Computed values

| compound | symmetry | method | result |
|---|---|---|---|
| monoclinic PdTeSe2 | P2/c, monoclinic | r2SCAN | imaginary part of the interband dielectric function at 3 eV 8.4; imaginary part of the interband dielectric function at 5 eV 2.8 |
| Y3Ni2PtIn3 | P-62m | r2SCAN | imaginary part of the interband dielectric function at 0.5 eV 37; imaginary part of the interband dielectric function at 0.75 eV 32; imaginary part of the interband dielectric function at 1 eV 31; imaginary part of the interband dielectric function at 1.25 eV 20; imaginary part of the interband dielectric function at 1.5 eV 17; imaginary part of the interband dielectric function at 2 eV 17 |
| RhZn2 | Cmcm | r2SCAN | imaginary part of the interband dielectric function at 3 eV 11; imaginary part of the interband dielectric function at 5 eV 9.2 |
| cubic Ni3Ga | Pm-3m, cubic | r2SCAN | imaginary part of the interband dielectric function at 3 eV 9.0; imaginary part of the interband dielectric function at 5 eV 7.2 |
| ZnGa4 | P-421c | r2SCAN | imaginary part of the interband dielectric function at 3 eV 8.9; imaginary part of the interband dielectric function at 5 eV 1.7 |
| tetragonal Hf3RhIr2 | P4/mmm, tetragonal | r2SCAN | imaginary part of the interband dielectric function at 3 eV 11; imaginary part of the interband dielectric function at 5 eV 14 |
| orthorhombic divanadium nitride (V2N) | Pbcn, orthorhombic | r2SCAN | imaginary part of the interband dielectric function at 3 eV 19; imaginary part of the interband dielectric function at 5 eV 7.1 |
| TiPd2Au2 | C2/m | r2SCAN | imaginary part of the interband dielectric function at 3 eV 25; imaginary part of the interband dielectric function at 5 eV 5.1 |
| rhombohedral Ir3Sn4 | R-3m, rhombohedral | r2SCAN | imaginary part of the interband dielectric function at 0.5 eV 33; imaginary part of the interband dielectric function at 0.75 eV 24; imaginary part of the interband dielectric function at 1 eV 34; imaginary part of the interband dielectric function at 1.25 eV 28; imaginary part of the interband dielectric function at 1.5 eV 19; imaginary part of the interband dielectric function at 2 eV 14 |
| tetragonal La4PTe3 | I4/mmm, tetragonal | r²SCAN+rVV10 | imaginary part of the interband dielectric function at 3 eV 3.9; imaginary part of the interband dielectric function at 5 eV 8.1 |
| orthorhombic Ti3C2 | Fddd, orthorhombic | r2SCAN | imaginary part of the interband dielectric function at 0.5 eV 55; imaginary part of the interband dielectric function at 0.75 eV 28; imaginary part of the interband dielectric function at 1 eV 25; imaginary part of the interband dielectric function at 1.25 eV 24; imaginary part of the interband dielectric function at 1.5 eV 22; imaginary part of the interband dielectric function at 2 eV 15 |
| orthorhombic Ta5NbMo6 | Immm, orthorhombic | r2SCAN | imaginary part of the interband dielectric function at 3 eV 20; imaginary part of the interband dielectric function at 5 eV 19 |
| orthorhombic LaMg4Ru | Pmma, orthorhombic | r2SCAN | imaginary part of the interband dielectric function at 3 eV 9.4; imaginary part of the interband dielectric function at 5 eV 4.6 |
| tetragonal La2Rh3IrSi4 | P-4m2, tetragonal | r2SCAN | imaginary part of the interband dielectric function at 0.5 eV 33; imaginary part of the interband dielectric function at 0.75 eV 34; imaginary part of the interband dielectric function at 1 eV 27; imaginary part of the interband dielectric function at 1.25 eV 20; imaginary part of the interband dielectric function at 1.5 eV 17; imaginary part of the interband dielectric function at 2 eV 15 |
| monoclinic SrGaTeO5 | C2/c, monoclinic | r2SCAN | imaginary part of the interband dielectric function at 3 eV 0.14; imaginary part of the interband dielectric function at 5 eV 1.1 |
| Ca3TiTa3N8 | R-3m | r2SCAN | imaginary part of the interband dielectric function at 3 eV 9.3; imaginary part of the interband dielectric function at 5 eV 4.7 |